## Zr5ZnSn3 (P63/mcm)
a learned potential, quasi-harmonic to first order, on a structure that the potential relaxed and DFT didn't results
mean linear thermal expansion at 300 K by a learned potential: 8.8 10⁻⁶/K
mean linear thermal expansion from 300 to 1000 K by a learned potential: 9.1 10⁻⁶/K
mean Grüneisen parameter at 300 K by a learned potential: 1.65
thermal pressure coefficient at 300 K by a learned potential: 3.11 MPa/K
thermal expansion along a at 300 K by a learned potential: 7.1 10⁻⁶/K
thermal expansion along b at 300 K by a learned potential: 7.1 10⁻⁶/K

## tetragonal Ir₅Zn₂GeB₂ (P4/mbm)
a learned potential, quasi-harmonic to first order, on a structure that the potential relaxed and DFT didn't results
mean linear thermal expansion at 300 K by a learned potential: 8.7 10⁻⁶/K
mean linear thermal expansion from 300 to 1000 K by a learned potential: 9.3 10⁻⁶/K
mean Grüneisen parameter at 300 K by a learned potential: 2.31
thermal pressure coefficient at 300 K by a learned potential: 6.71 MPa/K
thermal expansion along a at 300 K by a learned potential: 8.5 10⁻⁶/K
thermal expansion along b at 300 K by a learned potential: 8.5 10⁻⁶/K

## CsCl-type NdZn
PET-OMat, quasi-harmonic to first order (on a structure that the potential relaxed and DFT didn't) results
mean linear thermal expansion at 300 K by a learned potential: 15.1 10⁻⁶/K
mean linear thermal expansion from 300 to 1000 K by a learned potential: 15.3 10⁻⁶/K
mean Grüneisen parameter at 300 K by a learned potential: 1.41
thermal expansion along a at 300 K by a learned potential: 15.1 10⁻⁶/K
thermal expansion along b at 300 K by a learned potential: 15.1 10⁻⁶/K
thermal expansion along c at 300 K by a learned potential: 15.1 10⁻⁶/K

## cubic Ca₄Rh₆TlP₆ (Im3̄m)
a learned potential, quasi-harmonic to first order, on a structure that the potential relaxed and DFT didn't results
mean linear thermal expansion at 300 K by a learned potential: 12.7 10⁻⁶/K
mean linear thermal expansion from 300 to 1000 K by a learned potential: 13.4 10⁻⁶/K
mean Grüneisen parameter at 300 K by a learned potential: 1.58
thermal pressure coefficient at 300 K by a learned potential: 3.47 MPa/K
thermal expansion along a at 300 K by a learned potential: 12.7 10⁻⁶/K
thermal expansion along b at 300 K by a learned potential: 12.7 10⁻⁶/K

## hexagonal La₃TiBi₂Sb₃ (P6₃/mcm)
a learned potential, quasi-harmonic to first order, on a structure that the potential relaxed and DFT didn't results
mean linear thermal expansion at 300 K by a learned potential: 13.2 10⁻⁶/K
mean linear thermal expansion from 300 to 1000 K by a learned potential: 13.4 10⁻⁶/K
mean Grüneisen parameter at 300 K by a learned potential: 1.75
thermal pressure coefficient at 300 K by a learned potential: 2.53 MPa/K
thermal expansion along a at 300 K by a learned potential: 13.3 10⁻⁶/K
thermal expansion along b at 300 K by a learned potential: 13.3 10⁻⁶/K

## orthorhombic V₃BN (Cmcm)
a learned potential, quasi-harmonic to first order, on a structure that the potential relaxed and DFT didn't results
mean linear thermal expansion at 300 K by a learned potential: 5.4 10⁻⁶/K
mean linear thermal expansion from 300 to 1000 K by a learned potential: 6.8 10⁻⁶/K
mean Grüneisen parameter at 300 K by a learned potential: 1.42
thermal pressure coefficient at 300 K by a learned potential: 4.31 MPa/K
thermal expansion along a at 300 K by a learned potential: 4.2 10⁻⁶/K
thermal expansion along b at 300 K by a learned potential: 6.0 10⁻⁶/K

## Ho2InSnGe (Cmmm)
a learned potential, quasi-harmonic to first order, on a structure that the potential relaxed and DFT didn't results
mean linear thermal expansion at 300 K by a learned potential: 15.3 10⁻⁶/K
mean Grüneisen parameter at 300 K by a learned potential: 1.80
thermal pressure coefficient at 300 K by a learned potential: 3.03 MPa/K
thermal expansion along a at 300 K by a learned potential: 22.0 10⁻⁶/K
thermal expansion along b at 300 K by a learned potential: 23.8 10⁻⁶/K
thermal expansion along c at 300 K by a learned potential: 0.1 10⁻⁶/K

## monoclinic Co₂CrO₆ (C2/m)
PET-OMat, quasi-harmonic to first order (on a structure that the potential relaxed and DFT didn't) results
mean linear thermal expansion at 300 K by a learned potential: 7.8 10⁻⁶/K
mean linear thermal expansion from 300 to 1000 K by a learned potential: 10.0 10⁻⁶/K
mean Grüneisen parameter at 300 K by a learned potential: 1.11

## CaPrPdZn3 (Cm)
a learned potential, quasi-harmonic to first order, on a structure that the potential relaxed and DFT didn't results
mean linear thermal expansion at 300 K by a learned potential: 17.0 10⁻⁶/K
mean linear thermal expansion from 300 to 1000 K by a learned potential: 17.4 10⁻⁶/K
mean Grüneisen parameter at 300 K by a learned potential: 1.64
thermal pressure coefficient at 300 K by a learned potential: 3.16 MPa/K

## antifluorite Mg₂Si
PET-OMAD, quasi-harmonic to first order (on a structure that the potential relaxed and DFT didn't) results
mean linear thermal expansion at 300 K by a learned potential: 15.8 10⁻⁶/K
mean linear thermal expansion from 300 to 1000 K by a learned potential: 17.0 10⁻⁶/K
mean Grüneisen parameter at 300 K by a learned potential: 1.42
thermal expansion along a at 300 K by a learned potential: 15.8 10⁻⁶/K
thermal expansion along b at 300 K by a learned potential: 15.8 10⁻⁶/K
thermal expansion along c at 300 K by a learned potential: 15.8 10⁻⁶/K
observed: linear thermal expansion coefficient 14.8 10⁻⁶/K (CaF2 type), Grüneisen parameter 1.32 (high-temperature value, thermal expansion)

## MoNi2B (Cmcm)
a learned potential, quasi-harmonic to first order, on a structure that the potential relaxed and DFT didn't results
mean linear thermal expansion at 300 K by a learned potential: 8.1 10⁻⁶/K
mean linear thermal expansion from 300 to 1000 K by a learned potential: 9.1 10⁻⁶/K
mean Grüneisen parameter at 300 K by a learned potential: 1.89
thermal pressure coefficient at 300 K by a learned potential: 6.41 MPa/K
thermal expansion along a at 300 K by a learned potential: -4.8 10⁻⁶/K
thermal expansion along b at 300 K by a learned potential: 13.8 10⁻⁶/K

## rhombohedral Tl₃BiTe₃ (R3c)
a learned potential, quasi-harmonic to first order, on a structure that the potential relaxed and DFT didn't results
mean linear thermal expansion at 300 K by a learned potential: 19.9 10⁻⁶/K
mean Grüneisen parameter at 300 K by a learned potential: 1.36
thermal pressure coefficient at 300 K by a learned potential: 1.70 MPa/K
thermal expansion along a at 300 K by a learned potential: 22.8 10⁻⁶/K
thermal expansion along b at 300 K by a learned potential: 22.8 10⁻⁶/K
thermal expansion along c at 300 K by a learned potential: 14.1 10⁻⁶/K